Formula, Space group, Functional, Formation energy from the elements [eV per atom]
Ti5Ge2Si2, "Cmce, No. 64", r²SCAN, -0.75
Na2PbTeO6, "Pnn2, No. 34", r²SCAN, -1.40
Cu3Ag4, "I4/mmm, No. 139", r²SCAN, 0.08
Cs2Co2PtSe4, "Fmmm, No. 69", r2SCAN+rVV10, -0.71
La3RuBi, Pm, r2SCAN+rVV10, -0.67
eta-carbide W6Ni6C, -, r²SCAN, -0.07
NbPd2Pt9, P4/mmm, r²SCAN, -0.29
K8P2S, "Immm, No. 71", r2SCAN+rVV10, -0.59
C6H12O6, "P21, No. 4", r2SCAN+rVV10, -0.61
CdNi(SO4)2, "P-3m1, No. 164", r2SCAN+U, -1.51
Co3NiB4, "Pm, No. 6", r²SCAN, -0.28
LiCeSn2, "Cmcm, No. 63", r²SCAN, -0.64
Zr4NiGe, "P4/mcc, No. 124", r²SCAN, -0.51
Pd5Zn2Si, "Pbam, No. 55", r²SCAN, -0.60
Ti4Mn3Cu, "Pmmm, No. 47", r²SCAN, -0.11
Mg2CoSn2, "P21/m, No. 11", r²SCAN, -0.05